First-principles data

Formula & Space group & System & Method & Result \\
\hline
χ-Co3W & - & - & DFT-LDA & density of states within about 0.2 eV of the Fermi level 0.924 states/eV per atom; spin polarisation near the Fermi level -1.61 %; largest spin moment on one atom 0.233 μB \\
As2NSr4 & I4/mmm, #139 & at the lattice parameters of Sr4Au2N & r²SCAN+SOC & density of states within about 0.2 eV of the Fermi level 0.722 states/eV per atom \\
IrCoZnGa & F-43m & - & AM05 & density of states within about 0.2 eV of the Fermi level 0.436 states/eV per atom; mean Fermi velocity 5.183 10⁵ m/s \\
Pt2Zr & Immm, #71 & at the lattice parameters of NbPt2 & HSEsol & density of states within about 0.2 eV of the Fermi level 0.389 states/eV per atom; mean Fermi velocity 7.434 10⁵ m/s \\